Calculated properties

rev-vdW-DF2 predicts that CH2N adsorbed on Si-terminated t-MoSi2(112) has a net Bader charge on the adsorbate of -1.97 e, a work function change on adsorption (one adsorbate per 1.24 nm²) of -0.20 eV and a highest harmonic wavenumber of the adsorbate of 2980 cm-1.

r²SCAN gives S trapped at a vacancy of Al in IrAl (space group Pm-3m) (S next to 6 Ir and 2 Al) (remark: the real crystal is probably full of vacancies, unlike this ideal one) a vibrational energy ħω of S in the fixed host (lowest of three modes) of 20 meV, a vibrational energy ħω of S in the fixed host (middle of three modes) of 34 meV and a vibrational energy ħω of S in the fixed host (highest of three modes) of 45 meV.

PBEsol ΔSCF on r2SCAN+rVV10 geometries gives a B atom (bonded to 3 F, and to O of the surface) of intact adsorbed BF3 on (111) surface of TiN with a full oxygen overlayer where the next nitrogen layer would lie and hydrogen on every third oxygen atom (surface coverage 1.08 nm⁻²) (remark: not checked against measurements; an idealized termination) a core-level B 1s binding-energy shift (relative to B bonded to 3 F in gaseous BF3, after adding the adsorbate-free surface's work function) of -5.17 eV.

r2SCAN+rVV10 predicts that AlMe2(OiPr) adsorbed on bare Si0.5Ge0.5(100), with buckled dimers (p(2×2)) (molecular adsorption, coverage 0.82 nm⁻²) (remark: one random arrangement of the alloy; at best metastable, as a reacted form is lower in r2SCAN+rVV10) has a net Bader charge on the adsorbate of -0.14 e and a vacuum level shift on adsorption of -0.46 eV.

HSE06 ΔSCF on r2SCAN+rVV10 geometries predicts that a C atom (in C4H10AlO; bonded to 3 H and Al) of reacted AlMe2(OiPr) (split into C4H10AlO (on Si) and CH3 (on Si)) on pristine p(2×2)-reconstructed Si(100) with buckled dimers (surface coverage 0.85 nm⁻²) (remark: not checked against measurements; other products may be lower) has a core-level C 1s binding-energy shift (relative to C bonded to 3 H and Al in gaseous AlMe2(OiPr)) of -0.51 eV.

LAK on r2SCAN geometries gives an O atom (bonded to 3 In; 3.98 Å from the defect) at interstitial H (charge -1; as H on metal; nearest metals Zn at 1.7 Å, Ga at 1.7 Å, Zn at 2.8 Å, Zn at 2.9 Å and Ga at 3.1 Å) in amorphous mixed oxide of indium, gallium and zinc in the atomic proportions 5:1:3 (remark: such values missed their lab check; a learned potential made the glass; usually not the lowest form at this charge; includes a lasting rearrangement of the glass) a quadrupole coupling C_Q of ¹⁷O of -3.80 MHz.

r2SCAN+rVV10 predicts that a supported Cu_5 cluster on bare WC(0001), W-terminated (lowest-energy geometry found, no chemical reaction with the support) (remark: this method missed its lab check) has a binding energy per atom against isolated adatoms (positive if bound) of 0.20 eV, an energy to detach one atom as an isolated adatom of 0.36 eV, an energy per atom relative to the bulk metal of 0.11 eV, a binding energy per atom against free atoms (positive if bound) of 4.03 eV and an energy to split into adsorbed clusters of 3 and 2 atoms of 0.62 eV.

r2SCAN ΔSCF on r2SCAN+rVV10 geometries predicts that a C atom (bonded to H and 2 C, and to Ir of the surface) of intact adsorbed hexafluoroacetylacetone (enol) on Ir(111), with a quarter layer of O in fcc hollows (2×2) (coverage 0.98 per nm²) (remark: not checked against measurements; a bond of the surface opens) has a core-level C 1s binding-energy shift (relative to C bonded to H and 2 C in gaseous Hhfac, after adding the adsorbate-free surface's work function) of -2.09 eV, an initial-state part of the C 1s shift (relative to C bonded to H and 2 C in gaseous Hhfac, after adding the adsorbate-free surface's work function) of 0.72 eV and a final-state (screening) part of the C 1s shift (relative to C bonded to H and 2 C in gaseous Hhfac, after adding the adsorbate-free surface's work function) of -2.81 eV.

r2SCAN-D4/SMD//B3LYP-D4 with no outer waters predicts that the aqueous half-reaction [MoO2Cl2(H2O)2] + H⁺ + e⁻ ⇌ [MoOCl2(OH)(H2O)2] (remark: the same calculation in ωB97M-V/SMD missed its lab check; the method's mean absolute error on like measurements is 0.26 V) has a standard reduction potential vs SHE of 0.07 V.

r²SCAN predicts that a nearest-neighbor N(Ge)–Si(Ge) pair in diamond-cubic Ge (at the measured lattice, charge +1, C3v symmetry, local vibrational mode: the 3rd highest of 4, shared by the defect's N and Si, 2-fold degenerate) has an isotope shift of the harmonic wavenumber (³⁰Si in place of ²⁸Si at the defect's Si) of -3.2 cm-1 and an isotope shift of the harmonic wavenumber (¹⁵N in place of ¹⁴N at the defect's N) of -4.0 cm-1.

HSE gives interstitial Ni inside the layer in free-standing monolayer 1T-SnS2 (remark: a further charge may be stable) a highest stable charge of 2 e and a lowest stable charge of 0.00 e.

r2SCAN+rVV10 gives the band of the skeletal bend at C bonded to three C and Hf (mixed with the C-C stretch of CH3 bonded to C; 4 modes per cell) at the reacting site after the step O-H* + Hf(MeCp)2Me(OMe) → O-Hf(MeCp)2(OMe)* + CH4 on low-cristobalite SiO2(101) (single-silanol coverage: 4.9 nm⁻²) (simulation cell of 1.6 nm²) (remark: such values missed their lab check in r2SCAN+rVV10; the product may have lower forms) a harmonic wavenumber of the band's lowest mode of 630 cm-1 and a harmonic wavenumber of the band's highest mode of 646 cm-1.